First-principles data

SrCaMgH6 (P3m1) by PET-MAD-S 1.6 (machine-learned potential) → Voigt–Reuss–Hill shear modulus 35.41 GPa, polycrystalline Young's modulus (Hill) 85.45 GPa, single-crystal elastic constant C11 91.15 GPa, single-crystal elastic constant C12 26.57 GPa, single-crystal elastic constant C13 25.75 GPa, single-crystal elastic constant C33 98.39 GPa
AuCu2GaS4 (I-42m), +2% biaxial strain in the (001) plane by MS-PBEl → DOS near EF (about ±0.2 eV) 0.640 states/eV per atom, elastic strain energy 3.364 meV atom⁻¹, average of the two in-plane principal stresses (tension taken as positive) 1.619 GPa